DFT results

DFT (r2SCAN) predicts that tetragonal ErOCl (remark: doubtful: the cell isn't fully relaxed) has a volume of 16.5 Å3/atom. BEEF-vdW predicts that Ta2MoOs [Fm-3m] (+3% biaxial strain in the (111) plane) has an average DOS within approximately ±0.2 eV of the Fermi level of 0.262 states/eV per atom, an average Fermi velocity of 4.646 10⁵ m/s, a strain-induced change in total energy of 38.43 meV/atom and a mean in-plane stress σ∥ (positive = tensile) of 12.17 GPa. MS2 gives MnPd2Sn [Fm-3m] (remark: doubtful: it includes the strain energy of another functional's geometry) a formation energy from the elements of -0.51 eV per atom. DFT (PBEsol) predicts that ordered BaZn0.5Hg0.5O2 [No. 10] has a conduction-band effective mass of 0.61 m0. DFT (r2SCAN) predicts that Au6Al [R-3] (at 20 GPa) has an average DOS within approximately ±0.2 eV of the Fermi level of 0.277 states/eV per atom. MACE-MPA-0 (machine-learned potential) predicts that Co3Ag3Cu [No. 8] has a B0 of 121 GPa. MACE-MPA-0 (machine-learned potential) predicts that MoMnFeGa [No. 215] has a longitudinal sound velocity vl (polycrystalline) of 6.034 km/s, an aggregate shear-wave velocity VS of 3.102 km/s and a ΘD (elastic) of 439.1 K. hybrid DFT (HSE06) gives Cr2As [No. 225] (remark: not the ground state) a magnetic moment per atom of 3.00 Bohr magnetons per atom. r2SCAN+rVV10 gives ordered GeS0.5Se0.5 [No. 31] (under biaxial strain of +1.6% in the (010) plane) a distance from S to its farthest first-shell neighbor of 2.467 Å. DFT (r2SCAN) predicts that Ba2Bi2Se7 [No. 74] has a density of 5.774 g/cm³, an average nearest-neighbour interatomic distance of 2.929 Å, a lattice parameter a of 11.05 Å, a lattice constant b of 11.51 Å, a length of lattice vector c of 11.26 Å and an average distance from the Se site to its first coordination shell of 2.838 Å. DFT (PBEsol) predicts that Mo2Cu3 [No. 129] has a volume of 13.0 Å3/atom. hybrid DFT (HSE06) gives Pr2O2S [No. 164] (under biaxial strain of +1.5% in the (11-20) plane) a magnetic moment per atom of 0.80 Bohr magnetons per atom. DFT (PBEsol) predicts that Ag2ZnSiTe4 [I-4] has a B0 of 52 GPa. SCAN predicts that Ag2HgSnS2Te2 [No. 42] (remark: doubtful: it includes the strain energy of another functional's geometry) has a formation energy from the elements of -0.19 eV per atom. DFT (r2SCAN) gives TiMoPt4 [No. 47] an average DOS within approximately ±0.2 eV of the Fermi level of 0.571 states/eV per atom. PBEsol+SOC predicts that PdZrF6 [R-3] (at 6 GPa) has an average DOS within approximately ±0.2 eV of the Fermi level of 1.076 states/eV per atom.